First-principles data

At the rev-vdW-DF2 level, solid B3N3H12 (SMILES [BH2-]1[NH2+][BH2-][NH2+][BH2-][NH2+]1) (molecular crystal, space group Pbcm, 4 formula units per primitive cell) (remark: this method missed its lab check on differences between like compounds; melting and decomposition are ignored; this functional's sublimation energies depend on the pseudopotentials) shows a log10 of the vapor pressure in Pa (25 °C) of -6.0, a log10 of the vapor pressure in Pa (175 °C) of 0.9, a log10 of the vapor pressure in Pa (225 °C) of 2.3, a log10 of the vapor pressure in Pa (275 °C) of 3.4 and a sublimation temperature at a vapor pressure of 1 Torr of 491 K.